Within transition-state theory on r2SCAN+rVV10, the reaction S-S + NH3 → S-NH2 + H-S of one molecule with one S-S bond in GeS2 in the amorphous state (at one 2.06 Å bond picked as typical, with the attacked S bonded to 2 S, and the leaving S to 1 S and 1 Ge at an angle of 96° to the bond) (remark: not checked against measurements; a learned potential made the glass; no tunnelling or back reaction) is found to have a log10 of the frequency factor in s⁻¹ at 900 °C, zero-point term included of 12.0.